Calculated properties

Crystal	Case	Method	Remark	C 1s core-level shift vs. C bonded to 2 H, C and Al in gas-phase Al(C2H5)3 [eV]
clean anatase TiO2(101)	C atom (bonded to 2 H, C and Al; one of 2 alike) of intact adsorbed AlEt3, at a coverage of 0.86/nm²	HSE06 ΔSCF on r²SCAN+rVV10 geometries	not checked against measurements; at best metastable, as a reacted form is lower	-1.23